The reaction O-SnBr3* + NH3 → O-SnBr2(NH2)* + HBr (co-reactant's ligand exchange; following O-H* + SnBr4 → O-SnBr3* + HBr; the grafted Sn is bonded to one O of the surface) on OH-terminated α-cristobalite SiO2(101) with 4.9 OH nm⁻² as single silanols (simulation box cross-sectional area: 1.63 nm2) was studied in transition-state theory on rev-vdW-DF2//r2SCAN+rVV10 (remark: r2SCAN+rVV10 missed its lab check on barriers; the products lie above the transition state), where its base-10 log of the elementary-step rate constant, in s⁻¹, from the adsorbed initial state at 400 °C equals 3.7.